Simulation summary

DFT (r2SCAN) predicts that Ga$_{4}$Au$_{2}$PdCa (R-3m) has a mean atoms-in-molecules (AIM) charge on Ca of 1.46 e, a mean atoms-in-molecules (AIM) charge on Pd of -0.82 e, a mean atoms-in-molecules (AIM) charge on Au of -1.06 e and a mean atoms-in-molecules (AIM) charge on Ga of 0.37 e.
DFT (r2SCAN) gives Np2Se (P-3m1) a magnitude of the spin contribution to the neptunium magnetic moment in the presence of SOC of 0.93 μ_B.
GW (G0W0@r2SCAN) gives ZrMg$_{4}$N$_{4}$ (P-1) a calculated minimum vertical gap between the valence and conduction bands of 2.82 eV, a quasiparticle renormalization factor Z at the VBM of 0.75, a spectral weight of the quasiparticle peak at the CBM of 0.81, a calculated band gap including spin-orbit coupling of 2.65 eV and a calculated lowest direct bandgap including spin-orbit interaction of 2.82 eV.
r2SCAN+rVV10 shifted to the HSE06 gap predicts that VTiRb$_{2}$S$_{4}$ (Fddd) has a calculated absorption edge offset above E$_{g}$ of 0.16 eV, an absorption threshold for vertical transitions at α = 10 μm⁻¹ of 2.52 eV, an optical absorption coefficient for vertical transitions at a wavelength of 589 nm of 3.2 per μm and an ideal solar cell efficiency for a 0.5 μm thick absorber with direct absorption only of 22.5 %.
DFT (r2SCAN) gives FeMnCoS$_{4}$ (P4$_{1}$22) a Co-site V$_{zz}$ of -1.47 ×10²¹ V/m², a Co-site field-gradient asymmetry parameter of 0.62, a magnitude of the Co quadrupole coupling constant of 14.9 MHz, a max. NQR freq. (Co) of 3.06 MHz, a Mn-site V$_{zz}$ of 0.55 ×10²¹ V/m² and a Mn-site field-gradient asymmetry parameter of 0.70.
r2SCAN+rVV10 gives C$_{10}$H$_{17}$BN$_{4}$O$_{5}$ (P2$_{1}$) a nearest-neighbour H–O distance of 0.98 Å, a nearest-neighbour H–N distance of 1.02 Å, a nearest-neighbour C–H distance of 1.08 Å, a nearest-neighbour C–N distance of 1.16 Å, a nearest-neighbour H–B distance of 1.20 Å and a nearest-neighbour C–O distance of 1.23 Å.
DFT (r2SCAN) gives Pd21Sn2P6 (Fm-3m) a Pd-4d N(E$_{F}$) per eV per Pd atom of 0.15, a Sn-5s N(E$_{F}$) per eV per Sn atom of 0.033, a Sn-5p N(E$_{F}$) per eV per Sn atom of 0.32 and a P-3p N(E$_{F}$) per eV per P atom of 0.19.
r2SCAN + spin-orbit coupling predicts that InBiS (C2/m) has an energy separation of the spin-split valence bands of 0.00 meV, a valence-band spin-splitting strength α$_{v}$ of 0.00 eV Å, a magnitude of the conduction-band spin splitting of 0.00 meV and a conduction band spin splitting parameter α$_{c}$ of 0.00 eV Å.
DFT (r2SCAN) gives SrVCoAs2 (I-4m2) a resistivity × MFP, worst axis of 181 ×10⁻¹⁶ Ω m² and a transport spin polarization of 100 %.
DFT (r2SCAN) predicts that IrRhO$_{4}$ (Cmmm) has a normalized volume derivative of the magnetic moment, (V/M)(dM/dV) of 3.01 and a hydrostatic bulk modulus of 271 GPa.
r2SCAN + spin-orbit coupling predicts that C$_{12}$H$_{15}$ClO$_{3}$ (P-1) has an energy separation of the spin-split valence bands of 0.00 meV, a valence-band spin-splitting strength α$_{v}$ of 0.00 eV Å, a magnitude of the conduction-band spin splitting of 0.00 meV and a conduction band spin splitting parameter α$_{c}$ of 0.00 eV Å.
r2SCAN+rVV10 predicts that MgCuYTe$_{3}$ (P2$_{1}$/m) has an Y-site V$_{zz}$ of -4.29 ×10²¹ V/m², an Y-site field-gradient asymmetry parameter of 0.68, a Cu-site V$_{zz}$ of -1.08 ×10²¹ V/m², a Cu-site field-gradient asymmetry parameter of 0.94, a magnitude of the Cu quadrupole coupling constant of 5.73 MHz and a max. NQR freq. (Cu) of 3.26 MHz.
r2SCAN+U predicts that VFeMg$_{14}$O$_{16}$ (P4/mmm) has a mean atoms-in-molecules (AIM) charge on Mg of 1.74 e, a mean atoms-in-molecules (AIM) charge on Fe of 1.39 e, a mean atoms-in-molecules (AIM) charge on V of 1.45 e and a mean atoms-in-molecules (AIM) charge on O of -1.70 e.
GW (G0W0@r2SCAN) gives HfPN$_{3}$ (C2/c) a calculated E$_{gap}$ of 3.79 eV.
DFT (r2SCAN) predicts that Zn$_{2}$Rh$_{3}$Ti (Cmmm) has an imaginary part of the interband dielectric function at 0.5 eV of 44, an imaginary part of the interband dielectric function at 0.75 eV of 41, an imaginary part of the interband dielectric function at 1 eV of 37, an imaginary part of the interband dielectric function at 1.25 eV of 26, an imaginary part of the interband dielectric function at 1.5 eV of 21 and an imaginary part of the interband dielectric function at 2 eV of 21.
DFT (r2SCAN) predicts that SnPd$_{4}$CaP$_{2}$ (P4/mmm) has a mean Ca Bader volume of 12.7 Å^3, a mean Pd Bader volume of 19.1 Å^3, a mean Sn Bader volume of 17.9 Å^3 and a mean P Bader volume of 17.1 Å^3.